Within r2SCAN on HSE06 geometries, a substitutional S dopant in diamond (C) (charge +1, spin 1/2, about C3v symmetry, nucleus: C with 4 C at 1.53 to 1.55 Å, 3.9 Å from the atom with the most spin, mean of 6 alike) (remark: in a test radical the isotropic part was over 25% off the all-electron value) is found to have an isotropic ¹³C hyperfine coupling a of 7.83 MHz and an axial ¹³C hyperfine coupling b (A∥ = a + 2b) of 0.55 MHz.
A B dopant on a Si site adjacent to an Al dopant on a Si site in 3C-SiC in F-43m (3C polytype, charge -1, spin 1/2, about Cs symmetry, nucleus: C with 4 Si at 1.88 to 1.89 Å, 2.97 Å from the atom with the most spin, mean of 2 alike) was studied in hybrid DFT (HSE06), where its isotropic ¹³C hyperfine coupling a equals 7.07 MHz, its axial ¹³C hyperfine coupling b (A∥ = a + 2b) equals 4.43 MHz, its net spin on the atom (in its Voronoi cell) equals 0.039 electrons, its net s spin on the atom (in its PAW sphere) equals 0.002 electrons and its net p spin on the atom (in its PAW sphere) equals 0.024 electrons.
A Ti dopant on a Ga site adjacent to a C dopant on an O site in beta-Ga2O3 (charge 0, spin 1/2, on the Ga site with 6 O at a mean 2.00 Å and the O site with 3 Ga at a mean 1.87 Å, about Cs symmetry, nucleus: C with 2 Ga at 1.89 Å and 1 Ti at 1.91 Å, part of the defect and with the most spin) was studied in hybrid DFT (HSE06) (remark: this charge is never the stable one), where its isotropic ¹³C hyperfine coupling a equals 63.7 MHz, its axial ¹³C hyperfine coupling b (A∥ = a + 2b) equals 57.6 MHz, its net spin on the atom (in its Voronoi cell) equals 0.692 electrons, its net s spin on the atom (in its PAW sphere) equals 0.021 electrons and its net p spin on the atom (in its PAW sphere) equals 0.333 electrons.
A Mg dopant on an Al site adjacent to a C dopant on an O site in α-Al2O3 (charge 0, spin 1/2, about C1 symmetry, nucleus: C with 1 O at 1.57 Å and 3 Al at 1.94 to 2.05 Å, part of the defect and with the most spin) was studied in hybrid DFT (HSE06), where its isotropic ¹³C hyperfine coupling a equals 64.8 MHz, its axial ¹³C hyperfine coupling b (A∥ = a + 2b) equals 72.9 MHz, its net spin on the atom (in its Voronoi cell) equals 0.704 electrons, its net s spin on the atom (in its PAW sphere) equals 0.023 electrons and its net p spin on the atom (in its PAW sphere) equals 0.390 electrons.
Within PBEsol on HSE06 geometries, a Ti dopant on a Hf site adjacent to a C dopant on an O site in monoclinic HfO2 in P2_1/c (charge -1, spin 1/2, on the O site with 4 Hf at a mean 2.20 Å, about C1 symmetry, nucleus: C with 1 Ti at 1.98 Å and 3 Hf at 2.25 to 2.34 Å, part of the defect and with the most spin) (remark: this charge is never the stable one) is found to have an isotropic ¹³C hyperfine coupling a of 33.5 MHz, an axial ¹³C hyperfine coupling b (A∥ = a + 2b) of 51.4 MHz and a net spin on the atom (in its Voronoi cell) of 0.638 electrons.
Within hybrid DFT (HSE06), a C dopant on a B site adjacent to a C dopant on a B site in zinc-blende BN (charge +1, spin 1/2, about Cs symmetry, nucleus: C with 4 N at 1.42 to 1.52 Å, part of the defect, 2.85 Å from the atom with the most spin) is found to have an isotropic ¹³C hyperfine coupling a of -8.13 MHz, an axial ¹³C hyperfine coupling b (A∥ = a + 2b) of -0.90 MHz, a net spin on the atom (in its Voronoi cell) of 0.005 electrons, a net s spin on the atom (in its PAW sphere) of -0.001 electrons and a net p spin on the atom (in its PAW sphere) of -0.001 electrons.